Calculated properties

* InLiO (P4/mmm), +1% biaxial strain in the (001) plane: GGA-PBEsol (remark: without LO-TO splitting) maximum zone-center phonon frequency (no LO-TO splitting) 365 1/cm
* GeSi₂O₆ (No. 21), +1% biaxial strain in the (001) plane: DFT-LDA unit-cell edge length a 5.162 Å, lattice constant b 9.075 Å, c-axis length 5.575 Å, ρ_calc 2.859 g/cm3, mean nearest-neighbor separation 1.624 Å, min. O–1NN distance 1.609 Å
* CZTSe (No. 42): DFT-LDA relative energy vs. I4̄ ordering 4.291 meV atom⁻¹
* TiV₂W₃N₆ (No. 44), +1.5% uniaxial strain along [001]: MACE-MPA-0 (machine-learned potential) volume 9.5 Å^3/atom
* ordered MoS₀.₅Se₁.₅ (No. 164), P-3m1 order with 5% unlike pairs: GFN1-xTB (tight binding) (remark: doubtful: it relaxed to a cell whose proportions differ from the given one's by over 8%) relative energy vs. P6̄m2 ordering 13.17 meV atom⁻¹
* ordered PtIn₁.₅Ga₀.₅ (No. 115): GGA-PBE ΔEf -0.48 eV/atom
* CoPt₂NiSi₄ (No. 6), on the lattice of CoPt2NiGe4: DFT-LDA density of states N(E) averaged over approximately EF ± 0.2 eV 0.369 states/eV per atom
* Bi3SbSeTe5 (Cm), +2% biaxial strain in the (100) plane: PET-OMat-S+D3(BJ) (machine-learned potential) volume 33.0 Å^3/atom
* YScSi₂O₇ (No. 5), +3% biaxial strain in the (010) plane: rSCAN calculated band-gap energy 5.10 eV
* Fe2AsBr (R-3m), on the lattice of Fe2PBr: AM05 calculated band-gap energy 0.00 eV
* SnSi3CGe3 (Cm), -2.25% biaxial strain in the (001) plane: GGA-PBE (remark: doubtful: the gap is so narrow that the bands may be inverted) harmonic mean of the directional hole effective masses 0.181 m_e
* NaLiNb₂Se₆ (No. 155), at 6 GPa: r²SCAN (remark: doubtful) density of states N(E) averaged over approximately EF ± 0.2 eV 0.156 states/eV per atom
* InGa₃Al₂N₆ (No. 8), -1.5% biaxial strain in the (001) plane: GGA-PBE unit-cell edge length a 16.64 Å, lattice constant b 3.187 Å, c-axis length 5.321 Å, ρ_calc 5.436 g/cm3, mean nearest-neighbor separation 1.928 Å, min. In–1NN distance 2.097 Å
* Ag₃CuCo₂Sn₂ (No. 38), +3% uniaxial strain along [100], other dimensions held: GGA-PBEsol mean nearest-neighbor separation 2.649 Å, min. Co–1NN distance 2.377 Å, first-shell Co bond distance (max.) 2.932 Å
* CoCu (No. 12), +1.6% uniaxial strain along [100], other dimensions held: GGA-PBE (remark: doubtful: the average over energy may be far from the value at the Fermi level itself, and can even change the other way) density of states N(E) averaged over approximately EF ± 0.2 eV 1.019 states/eV per atom, average Fermi velocity 2.547 10⁵ m/s, spin polarization near the Fermi level -67.04 %
* Ga₆SbPTe₄ (No. 12): PET-MAD-S 1.6 (machine-learned potential) volume 23.3 Å^3/atom
* MgAl₂SiO₆ (No. 187): PBE+D2 (remark: doubtful: it includes the strain energy of another functional's geometry) ΔEf -2.55 eV/atom
* PtPdTe₂Se₂ (No. 6): LAK (remark: doubtful: it includes the strain energy of another functional's geometry) ΔEf -0.24 eV/atom
* Pb₃ZrTi₂O₉ (No. 6), +3% shear strain between [100] and [010]: GGA-PBEsol (remark: doubtful) CBM effective mass 0.93 m_e
* MoSnSi (No. 153), -3% biaxial strain in the (0001) plane: MACE-MPA-0 (machine-learned potential) volume 15.8 Å^3/atom
* NbWSe₄ (No. 187), -2.4% biaxial strain in the (0001) plane: PBE+D3(BJ) unit-cell edge length a 3.268 Å, c-axis length 12.77 Å, ρ_calc 8.335 g/cm3, mean nearest-neighbor separation 2.549 Å, min. W–1NN distance 2.532 Å, first-shell W bond distance (max.) 2.532 Å
* EuFe₂PAs (No. 107), -1.6% uniaxial strain along [100]: SevenNet-0 (machine-learned potential) strain energy per atom 1.286 meV atom⁻¹, uniaxial stress (tension positive) -1.556 GPa
* TiSiC₂ (No. 156), +3% uniaxial strain along [1-100]: r²SCAN strain energy per atom 9.743 meV atom⁻¹, uniaxial stress (tension positive) 8.925 GPa
* ordered Ge₀.₂₅Si₀.₇₅ (No. 156), +2.4% biaxial strain in the (0001) plane: GGA-PBEsol volume 21.4 Å^3/atom
* Na₂InClBr₂ (No. 156): GGA-PBEsol volume 27.4 Å^3/atom
* Co₂Ni₂Cu₄Al₇ (No. 156): DFT-LDA (remark: doubtful: it includes the strain energy of another functional's geometry) ΔEf -0.12 eV/atom
* NbCrSi (P-62m), -0.8% uniaxial strain along [11-20]: PET-OMat-S (machine-learned potential) strain energy per atom 0.818 meV atom⁻¹, uniaxial stress (tension positive) -2.303 GPa
* KLaTi₂O₆ (No. 225): GGA-PBEsol (remark: without LO-TO splitting) maximum zone-center phonon frequency (no LO-TO splitting) 836 1/cm
* wurtzite cadmium telluride: BLYP elastic stiffness c33 59.03 GPa, elastic stiffness c44 10.86 GPa, Poisson's ratio (Voigt–Reuss–Hill average) 0.328, longitudinal acoustic velocity (polycrystalline average) 3.068 km s⁻¹, speed of sound (shear waves, polycrystal) 1.554 km s⁻¹, elastic Debye temperature θD 153.1 K [measured: CdTe (F-43m): longitudinal speed of sound 3.08 km/s, Debye temperature 160 K (calorimetric, limit T to 0 K); CdTe (zincblende, F-43m): Poisson's ratio 0.41, transverse speed of sound 1.7 km/s (300 K)]
* silver cobalt oxide (No. 166): CHGNet 0.3.0+D3(BJ) (machine-learned potential) volume 11.1 Å^3/atom
* rocksalt germanium monosulfide: GGA-PBE ΔEf -0.23 eV/atom [measured: GeS (orthorhombic, Pnma): formation enthalpy -69 kJ/mol]
* Hf₃Ti₂Si₃ (No. 193): r2SCAN+rVV10 density of states N(E) averaged over approximately EF ± 0.4 eV 0.502 states/eV per atom